First-principles data

PET-OMAD-S (machine-learned potential) gives Zn2SSe (P-4m2, #115) (biaxially strained by +1.6% in the (001) plane) an energy relative to the unstrained cell of 2.675 meV/atom and a mean in-plane stress, positive in tension of 1.267 GPa.
DFT-PBEsol gives Rb2ThPbS4 (P2/m) a formation energy of -1.4 eV per atom.
AM05 predicts that the Ti-Ga compound Ti5Ga (Cmmm, #65) has a volume of 16 Å³ per atom.
DFT (LDA) predicts that ScInAlN3 (P3m1) (-2.25% uniaxial strain along [1-100]) has an energy relative to the unstrained cell of 6.371 meV/atom and a uniaxial stress, positive in tension of -8.742 GPa.
DFT-HSE06 gives the Fe-Al compound FeAl (Imma, #74) ((001) biaxial strain, ε_∥ = +3%, ε_⊥ = 0) (remark: doubtful: it relaxed to a cell whose proportions differ from the given one's by over 8%) a lowest optical phonon at the zone centre (negative if imaginary) of -66.77 cm⁻¹.
DFT-r2SCAN gives Cd3ZnS4 (R3m) (remark: without LO-TO splitting) a highest zone-center phonon of 327 cm⁻¹.
HISS predicts that SnB2TiSe6 (R-3) has a calculated smallest direct gap of 1.328 eV and a hole mass (harmonic mean over directions) of 0.395 m_e.
r2SCAN+D3(BJ) gives the gallium sulfide GaS (R-3m, #166) (-0.5% uniaxial deformation along [0001]) an energy relative to the unstrained cell of 0.150 meV/atom and a uniaxial stress, positive in tension of -0.252 GPa.
GW (G0W0 from r2SCAN) predicts that PCl2Br (P1) (on the lattice of AsCl2Br) has a calculated band gap of 4.5 eV.
DFT-PBEsol predicts that the Ta-Au compound TaAu (P4/nmm, #129) has a lowest optical phonon at the zone centre (negative if imaginary) of 94.58 cm⁻¹.
r2SCAN+rVV10 predicts that Fr3TeS (P-6, #174) has a hole mass (harmonic mean over directions) of 1.204 m_e.
DFT-HSE06 gives BeCu2GeSeS3 (Cm, #8) a formation energy of -0.6 eV per atom.
DFT-r2SCAN gives Ga4Al2N4SbP (Cm, #8) a formation energy of -0.4 eV per atom.
PET-OMat-S (machine-learned potential) predicts that the Hf-Ru-Fe-Al compound HfRuFeAl (F-43m, #216) has a formation energy of -0.5 eV per atom.
DFT-PBEsol gives Ag2InBSe4 (I-4, #82) a formation energy of -0.2 eV per atom.
DFT-r2SCAN gives ScZn2SbS3O3 (P1, #1) a static dielectric constant of 19.